Crystal	Symmetry	Case	Theory	Remark	Maximum zone-center phonon frequency (no LO-TO splitting) [cm-1]
rhombohedral HgIn4Sb4S	R3m, no. 160	uniaxial strain ∥ [1-100]: -1%	CHGNet 0.3.0 (machine-learned potential)	without LO-TO splitting	212
cubic Ba2SrSO6	Fm-3m, no. 225	at 1.5 gigapascals	r²SCAN	without LO-TO splitting	756